compound, space group, system, functional, remark, result, measured
Rh2CuAl, "I4/mmm, #139", on the lattice of Pt2CuAl, LAK, -, computed electronic band gap 0.00 eV, -
KCd2InTe2Se2, "Fmm2, #42", -, DFT (PBEsol), -, B_0 24 GPa, -
BaPtInSn2, "Imm2, #44", +1.6% biaxial strain in the (001) plane, HSE06 hybrid DFT, -, volume per atom 27.4 A^3/atom, -
Ba2MgCl6, "P-62m, #189", -, r2SCAN meta-GGA, doubtful: two programs disagree under PBEsol, double refraction (n_e − n_o) -0.026, -
tantalum(V) oxide (Ta2O5), "Cmmm, #65", started as Cmmm, HSE06 hybrid DFT, -, formation energy per atom -2.94 eV per atom, Ta2O5 (phase not stated): formation enthalpy -2091.6 kJ/mol (298 K)
ordered Hf0.5Zr0.5Co2, "F-43m, #216", -, DFT (PBEsol), -, lowest optical phonon frequency at Γ (imaginary shown as negative) 109.4 1/cm, -
CdSiN2, "I-42d, #122", at 8 GPa, SCAN+rVV10, -, volume per atom 11.3 A^3/atom, -
ZnTl2SnAs4, "I-42m, #121", -, DFT (PBEsol), without LO-TO splitting, highest phonon wavenumber at q = 0 (without LO–TO splitting) 218 1/cm, -